First-principles data

Calculations on tetragonal MgNbRu2 (P4/mmm, no. 123) with r2SCAN yield a states at the Fermi level per eV per atom of its element (Nb 4d) of 0.36 and a states at the Fermi level per eV per atom of its element (Ru 4d) of 0.46.
With r2SCAN, we obtain for tetragonal Ru3Si5Sm2 (P4/mnc, no. 128) a states at the Fermi level per eV per atom of its element (Sm 5d) of 0.29, a states at the Fermi level per eV per atom of its element (Ru 4d) of 0.37 and a states at the Fermi level per eV per atom of its element (Si 3p) of 0.15.
Calculations on orthorhombic FeRh4Zn3 (Pmmm, no. 47) with r2SCAN yield a states at the Fermi level per eV per atom of its element (Fe 3d) of 0.28, a states at the Fermi level per eV per atom of its element (Rh 4d) of 0.51 and a states at the Fermi level per eV per atom of its element (Zn 3d) of 0.019.
With r2SCAN, we obtain for tetragonal AuGa4Ir3Y2 (P-4m2, no. 115) a states at the Fermi level per eV per atom of its element (Y 4d) of 0.60, a states at the Fermi level per eV per atom of its element (Ir 5d) of 0.49, a states at the Fermi level per eV per atom of its element (Au 5d) of 0.078, a states at the Fermi level per eV per atom of its element (Ga 4s) of 0.055 and a states at the Fermi level per eV per atom of its element (Ga 4p) of 0.36.
With r2SCAN, we obtain for Zr6IrZn5 (Cmmm) a states at the Fermi level per eV per atom of its element (Zr 4d) of 0.70, a states at the Fermi level per eV per atom of its element (Ir 5d) of 0.58 and a states at the Fermi level per eV per atom of its element (Zn 3d) of 0.008.
With r2SCAN+U, we obtain for Sr2LaMn3O9 (C2/c) a states at the Fermi level per eV per atom of its element (Sr 4d) of 0.00, a states at the Fermi level per eV per atom of its element (La 5d) of 0.00, a states at the Fermi level per eV per atom of its element (La 4f) of 0.00, a states at the Fermi level per eV per atom of its element (Mn 3d) of 0.024 and a states at the Fermi level per eV per atom of its element (O 2p) of 0.005.
Calculations on La3CSb (P63/mmc) with r2SCAN+rVV10 yield a states at the Fermi level per eV per atom of its element (La 5d) of 0.96, a states at the Fermi level per eV per atom of its element (La 4f) of 0.094, a states at the Fermi level per eV per atom of its element (C 2p) of 0.12, a states at the Fermi level per eV per atom of its element (Sb 5s) of 0.010 and a states at the Fermi level per eV per atom of its element (Sb 5p) of 0.093.
Calculations on orthorhombic CoCrP (Pnma, no. 62) with r2SCAN yield a states at the Fermi level per eV per atom of its element (Cr 3d) of 0.65, a states at the Fermi level per eV per atom of its element (Co 3d) of 0.61 and a states at the Fermi level per eV per atom of its element (P 3p) of 0.14.
Calculations on C36 ZrFe2 (P63/mmc) with r2SCAN yield a states at the Fermi level per eV per atom of its element (Zr 4d) of 0.57 and a states at the Fermi level per eV per atom of its element (Fe 3d) of 0.44.
Calculations on tetragonal PdPt2Sn (P4/mmm, no. 123) with r2SCAN yield a states at the Fermi level per eV per atom of its element (Pt 5d) of 0.24, a states at the Fermi level per eV per atom of its element (Pd 4d) of 0.18, a states at the Fermi level per eV per atom of its element (Sn 5s) of 0.001 and a states at the Fermi level per eV per atom of its element (Sn 5p) of 0.073.
With r2SCAN, we obtain for tetragonal As4La2Rh3V (P-4m2, no. 115) a states at the Fermi level per eV per atom of its element (La 5d) of 0.35, a states at the Fermi level per eV per atom of its element (La 4f) of 0.072, a states at the Fermi level per eV per atom of its element (V 3d) of 0.76, a states at the Fermi level per eV per atom of its element (Rh 4d) of 0.37, a states at the Fermi level per eV per atom of its element (As 4s) of 0.031 and a states at the Fermi level per eV per atom of its element (As 4p) of 0.20.
With r2SCAN, we obtain for Sc4Cr2Al3C3 (C2/c) a states at the Fermi level per eV per atom of its element (Sc 3d) of 0.37, a states at the Fermi level per eV per atom of its element (Cr 3d) of 0.70, a states at the Fermi level per eV per atom of its element (Al 3p) of 0.23 and a states at the Fermi level per eV per atom of its element (C 2p) of 0.10.